We ran r2SCAN on WAu3 [No. 129] and found that its density of states within about 0.2 eV of the Fermi energy is 0.498 states/eV per atom.